Computed values

formula & space group & system & method & conduction-band effective mass [m₀] \\
\hline
GeSiS4 & No. 82 & uniaxially strained by +2.4% along [110] & WC & 0.69 \\
SnSi5C6 & No. 156 & uniaxially strained by +0.8% along [0001] & GFN1-xTB (tight binding) & 0.77 \\
AgNO3 & No. 160 & - & r2SCAN & 0.89 \\
WSeS & No. 187 & (0001)-plane biaxial strain: +1.2% & PBE+D3(BJ) & 0.61 \\
SnSi6C7 & I-4m2 & +1% biaxial strain in the (001) plane & PBE & 0.38 \\
GaAl2N2P & No. 4 & +3% axial strain along [100] at fixed cross-section & GLLB-SC & 0.26 \\
Sn3GeSi2N8 & No. 6 & (100)-plane biaxial strain: +1.5% & revPBE+D3(BJ) & 0.23 \\
GeSi2N4 & Pm & -1.2% biaxial strain in the (100) plane & GFN1-xTB (tight binding) & 0.86 \\